When LiNi4O8 in C2/m is calculated with r2SCAN+U, the cell volume per atom is 10.2 Å3/atom.

When Ca3Mg5Si8O24 in P1 is calculated with HSE06, of the electrons alone, at long wavelengths, the birefringence magnitude is 0.029 and the refractive index is 1.656.

When Y2AlTe in Cmcm is calculated with first-order quasi-harmonic phonons in HSE06 (with r2SCAN's k-mesh correction), the HSE06 volume at 300 K including vibrational effects is 27.38 Å3/atom and the fraction of the positive contribution to thermal expansion canceled by modes with negative Grüneisen parameters at 300 K (HSE06) is 0.00 %.

When Fe5CoGa2 in Pbam is calculated with r²SCAN, the mass per unit volume is 8.21 g/cm^3, the decomposition energy ΔEd (compound minus competing phases) is 24 meV atom⁻¹, the energy of cohesion is 4.35 eV/atom and the electronic density of states at the Fermi level N(EF) is 0.37 per eV per atom.